At the r2SCAN level, CaNiPt4 (P-6m2, hexagonal) shows a magnetic moment per atom of 0.00 Bohr magnetons per atom. According to HSE06, Rb2NaNbF6 (I4/mmm) has a theoretical minimum direct band gap of 2.26 eV. At the r2SCAN+DMFT at 600 K with a fixed double counting level, CaFe2Ni3 (P6/mmm, hexagonal) (double counting: fixed, kelvin: 600) shows a magnetic-ion contribution to the states at the poorer edge of the DMFT gap (0 if there is no gap or a wide band sets it) of 0.00 %. At the r2SCAN level, RbNb2O4 (Amm2) shows a magnetic moment per atom of 0.00 Bohr magnetons per atom. Experimentally, IrSbSe (P213) has a density of 11.04 g/cm³ (pyrite type, 298 K, ordered, X-ray density). At the r2SCAN+rVV10 level, ullmannite-type IrSbSe shows a theoretical density of 10.92 g/cm3, an energy above the lowest-energy combination of other phases of -129 meV atom⁻¹ and a cohesive energy of the solid of 4.92 eV atom⁻¹. At the r2SCAN level, Ga4Ir3Ru (Im-3m, cubic) shows a shear modulus of 100 GPa and a Young's modulus E of 265 GPa. At the r2SCAN+D4 level, the (001) facet of SeTa2 (P4/nmm, tetragonal) shows a workfunction of 3.71 eV. When FeCr2O4 (Fd-3m) is measured, the density is 5000 kg/m³. At the r2SCAN level, FeCr2O4 (I41/amd) shows a theoretical density of 5.11 g/cm3 and an energy above the lowest-energy combination of other phases of 7 meV atom⁻¹. According to r2SCAN+rVV10, Rh3GaAs2 (Pnma) has an atomic volume of 15.2 Å³ per atom. According to r2SCAN+rVV10, C16Ca3Cl2 (R-3m, rhombohedral) has an atomic volume of 12.7 Å³ per atom. According to r2SCAN+rVV10, AlGaGe2SeTe (R3m, rhombohedral) has a magnetic moment per atom of 0.00 Bohr magnetons per atom. Experimentally, GeS (Pnma) has a band gap of 1.6 eV. According to HSE06, orthorhombic germanium monosulfide has a theoretical band gap of 0.50 eV. At the r2SCAN+D4 level, the (100) facet of BiCu2SbSe4 (Pmn2_1, orthorhombic) shows a surface energy γ of 0.44 J/m^2. At the r2SCAN level, the (001) surface of Ti3IrO (Cmcm) shows a surface energy γ of 2.33 J/m^2. At the HSE06 level, CdF2·2H2O (I-4m2) shows a theoretical band gap of 5.61 eV. At the HSE06 level, Hf15O32Pd (P1, triclinic) shows a theoretical band-gap energy (incl. SOC) of 3.28 eV.